Computed values

r²SCAN ΔSCF on r²SCAN+rVV10 geometries run on bare Ir(111) slab, N atom (in C2H6N; bonded to 2 C, and to 2 Ir of the surface) of the adsorbed product of the step Hf(NMe2)4 → Hf(NMe2)3* + NMe2*, 0.98 nm⁻² coverage (remark: its lab check passed, but had no case like this; the product may have lower forms) finished: N 1s core-level binding energy (CLBE, Fermi-level reference, aligned to one measured peak) = 398.66 eV
r²SCAN+rVV10 run on polar orthorhombic (Pca21) Hf0.5Zr0.5O2 with Ba on 3.12% of the cation sites and compensating vacancies on 1.56% of the O sites, (111) film at -2% biaxial strain, one quasi-random Zr16Hf15BaO63 cell, single domain, axis 1 the long one and 3 along the polarization as counted from fluorite (remark: not checked against measurements) finished: e33 piezoelectric coefficient = -2.13 C m⁻², e31 piezoelectric coefficient = -1.28 C m⁻², e32 piezoelectric coefficient = -2.02 C m⁻², e15 piezoelectric coefficient = -0.16 C m⁻², e24 piezoelectric coefficient = 0.65 C m⁻²
LDA run on ZrO₂ (polar orthorhombic Pca2₁) doped with Mg on 3.12% of the cation sublattice and charge-balanced by vacancies on 1.56% of O sites, (111) epitaxial film, +2% biaxial strain, alloy modeled by one Zr₃₁MgO₆₃ SQS (remark: not checked against measurements) finished: a-axis lattice constant = 5.244 angstrom, cell parameter b = 5.059 angstrom, cell parameter c = 5.067 angstrom
ωB97M-V/SMD//B3LYP-D4 with no outer waters run on [Cd(NH₂OH)₂(H₂O)₅]²⁺(aq), distorted pentagonal bipyramidal, singlet, ligand bound by 1 O on N and 1 amine N, protonated at O on N and amine N; ligand, in any protonation state: hydroxylamine finished: HOMO level = -10.261 eV, LUMO energy (may be a diffuse state) = 0.332 eV, ΔE_solv (continuum model) = -881.4 kJ mol⁻¹, electric dipole moment with respect to the center of mass = 7.96 D
r²SCAN+rVV10 run on short-circuited Zr(0001)/wurtzite AlN(0001)/Zr(0001) capacitor, 8 cation planes thick, hcp Zr strained to fit the film, single domain, planes counted from the interface that the polarization points away from (remark: not checked against measurements; an electrode reconstructed; an interface reacted) finished: polar cation–anion off-centring along the film normal in cation layer 1 = 3.61 angstrom, polar cation–anion off-centring along the film normal in cation layer 2 = 0.59 angstrom, polar cation–anion off-centring along the film normal in cation layer 3 = 0.59 angstrom, polar cation–anion off-centring along the film normal in cation layer 4 = 0.59 angstrom, polar cation–anion off-centring along the film normal in cation layer 5 = 0.59 angstrom, polar cation–anion off-centring along the film normal in cation layer 6 = 0.59 angstrom
r²SCAN run on Al adatom on Al-terminated fluorite PtAl2(111), without reconstruction, thermodynamically most stable termination (remark: not checked against measurements) finished: ν_HTST = 11 THz, magnitude of the imaginary frequency along the reaction coordinate at the barrier top = 2.2 THz
ωB97X-D3(BJ) run on gaseous GeF4(OMe2)⁺, doublet, in loosely held pieces, cation of: (dimethyl ether)tetrafluorogermanium finished: minimum interatomic separation between Ge and F = 1.682 angstrom, Ge-O internuclear distance = 4.209 angstrom
RPBE//rev-vdW-DF2 run on HCOOH on Ru(0001) (remark: the same calculation in rev-vdW-DF2 missed its lab check) finished: binding energy to the surface (negative if bound) = -0.19 eV, formation energy w.r.t. H₂O(g) + CH₄(g) + H₂(g) = 1.95 eV
r²SCAN+rVV10 run on short-circuited Mo(110)/Pca2_1-Hf₀.₅Zr₀.₅O₂(001)/Mo(110) heterostructure, 8 cation planes thick, ordered alloy, bcc Mo strained to fit the film, abrupt single-domain model, polarization counted from cubic fluorite, with 1/2 O removed and 1/2 N added for each outermost cation at its top interface, polarized toward the top interface, at the interface that the polarization points away from (remark: not checked against measurements) finished: vertical distance between the outermost film cations and the electrode's surface plane = 2.78 angstrom, first-layer buckling of the electrode = 0.28 angstrom, electrode Bader charge (half nearest the interface) = 3.02 e/nm², mean Bader charge q_Bader of the film's outermost O = -1.24 e, furthest extent of the film's oxygen beyond its last cation layer towards the electrode = 1.47 angstrom
r²SCAN run on TaC (tantalum carbide) in Fm3̄m, under uniaxial tension along [100], all other stress components relaxed finished: transverse strain ε_[010] under an applied tensile strain of 1% = -0.1 %, transverse strain ε_[010] under an applied tensile strain of 2.5% = -0.3 %, transverse strain ε_[010] under an applied tensile strain of 5% = -0.7 %
r²SCAN with half a core hole run on Ga₂O₃ in the amorphous state, O atom (neighbours Ga at 1.80 Å (which has 4 O), Ga at 1.89 Å (6 O), Ga at 2.14 Å (6 O)), non-defective cell, melt-quench realization 4, spectrum broadened by 1 eV, photon energies calibrated using the experimental ZnO peak (remark: not checked against measurements; a learned potential made the glass) finished: O K-edge σ_abs at peak 1 of 3 = 1.19 Mb, oxygen K-edge photoabsorption cross section at peak 2 of 3 = 1.22 Mb, O K-edge NEXAFS cross section at the 3rd of 3 maxima = 0.70 Mb
r²SCAN ΔSCF run on amorphous oxide of Ga and Zn in the atomic ratio 1:5, O atom (of those within 4 Å) whose 1s level changes most at an O vacancy holding one H (charge +1) (remark: not checked against measurements; a learned potential made the glass; some sites include a lasting rearrangement of the glass) finished: 1σ spread of the O 1s core-level binding-energy shift over 6 sites = 0.56 eV
r²SCAN-D4//ωB97X-D3(BJ) run on reactant complex of the gas-phase protolysis MoO2Br2 + (CH3)3CNH2 → MoO2((CH3)3CNH)Br + HBr, singlet state (remark: not checked against measurements) finished: ΔH(298 K) relative to separated reactants = -76.3 kJ mol⁻¹
HSE06-D3(BJ)//r²SCAN+rVV10 run on (111) surface of SrF₂, reaction Sr* + 2 F* + 2 Hacac(g) → Sr vacancy + Sr(acac)2(g) + 2 HF(g) at a top Sr atom (originally bonded to 7 F), simulation cell with a 1.29 nm² cross-section parallel to the surface (remark: r2SCAN+rVV10 missed its lab check on which materials etch) finished: overall energy of reaction per atom etched = 5.57 eV
r²SCAN run on In₂O₃ (Ia-3) doped with hydrogen to 9.5×10²⁰ cm⁻³ (2.08% of the oxygen sites), neutral dopants arranged periodically, fixed undoped r2SCAN cell, without spin-orbit interaction (remark: not checked against measurements) finished: energy shift of the top of the valence band on doping, with the cores of the host atoms lined up = -0.025 eV, unfolded weight at the valence band edge Ev = 96 %, H character of the VBM = 0.0 %, CBM energy of the doped crystal relative to the pristine CBM, after alignment at the host cores = 0.212 eV, retained spectral weight at the conduction band minimum (CBM) = 91 %, CBM weight on H = 2.7 %
HSE06 on r²SCAN geometries run on amorphous phase of InGaZnO₄ (270 K/ps quench), Ga atom (bonded to 6 O at 1.89 to 2.16 Å), no defects, quench #8 (remark: such values missed their lab check; a learned potential made the glass) finished: ⁷¹Ga quadrupolar coupling constant C_Q = -7.4 MHz